Calculations on HCOOH(ads) → HCO(ads) + OH(ads) on Ru(0001) at an acac precoverage of 2.5 nm⁻² (1.59 nm² cell, acac: acetylacetonate) with optB88-vdW//rev-vdW-DF2 (remark: not checked against measurements; an adsorbed state may be short-lived) yield an energy change of the surface reaction, each species adsorbed on its own of -0.87 eV.

With r2SCAN on r2SCAN+rVV10 geometries, we obtain for a surface O atom (bonded to 2 H and Ti; donating an H bond to O; 0.1 Å above the adsorbate-free surface's top heavy atom) beside reacted SiH2I2 (split into H2ISi (on O) and I (on Ti)) on hydroxylated anatase TiO2(001), with 4.7 terminal OH per nm² (coverage 0.78 per nm²) (remark: the real surface's full reconstruction is left out; other products may be lower) an O Bader charge (ground state) of -1.29 e and a final-state Bader charge of O, including the core-hole charge of -0.95 e.

Calculations on Si solute at the Σ19(331)[1-10] STGB in fcc Al (on Al sites, solute coverage 5.75 atoms/nm²) with DFT (r2SCAN) yield a minimum Si–Al separation of 2.48 Å, a nearest-neighbor Si-Si distance (shortest) of 2.82 Å and an increase in normal expansion over the pure, solute-free grain boundary of -0.20 Å.

With DFT (r2SCAN), we obtain for a Ga atom (with a share of the trapped electrons; neighbours O at 1.85 and 1.87 Å; H at 1.68 Å; nearest metal In at 2.62 Å; 1.59 Å from the defect) at an O vacancy with one H 2.7 Å away (charge -1; as H on metal; the missing O was bonded to 1 In, 1 Ga and 1 Zn; the metals nearest to the vacant site are In at 1.3 Å, Ga at 1.6 Å, Zn at 2.7 Å, In at 3.1 Å and Ga at 3.4 Å) in a-InGaZnO4 obtained at a quenching rate of 270 K ps⁻¹ (remark: a learned potential made the glass; metals trap two of the electrons, and in HSE06 such forms are almost never as stable as charge +1) a s-electron gain inside the atomic sphere vs. the same atom with no defect of 0.17.

Calculations on Cd_Zn in zincblende zinc monosulfide with DD-RSH-CAM yield a nearest-neighbor Cd-S distance (charge state 0) of 2.45 Å and an off-center distance of the Cd dopant, charge state 0 of 0.03 Å.

Calculations on a free-standing 0.83 nm thick (110) film of OsSi (space group Pm-3m) (4 atomic layers, 300 K, current along [1-10]) with RPBE on rescaled r2SCAN geometries (remark: not checked against measurements) yield a width-normalised Sharvin conductance GSh/W of 6.68 G₀/nm, a ballistic conductance per unit area of 0.616 ×10¹⁵ S/m², a ratio of ballistic conductance per cross-sectional area to that of the bulk of 1.28 and a (σ/τ)/(σ/τ)_bulk at equal constant τ of 0.722.

Calculations on the aqueous Si(OSiH3)(OH)2-OSiH3 + H2O2 reaction (Si–O cleaved, etchant O–O bond preserved, SiO2 cluster model) (3 additional explicit water molecules, 1 M etchant, associative pathway, not the lowest path found) with r2SCAN-D4/SMD//B3LYP-D4 (remark: this method missed its lab check) yield an activation free energy at 25 °C (largest rise from the reactants or any earlier minimum) of 77.5 kJ/mol.

With HSE06-D3(BJ)//r2SCAN+rVV10, we obtain for the etch step *GeF + *O + HF(g) + HF(g) → *GeF-F + *O-H + HF(g) (HF splitting its H-F bond over GeF and O, with a second HF as the proton's relay) on fluorinated rutile GeO2(110), with 5.6 terminal F and 5.6 bridging F per nm² (1.07 nm² cell) (remark: other bonds change too; sensitive to the slab's thickness) a theoretical electronic band gap of the thin slab in the transition structure, with surface states included of 3.90 eV.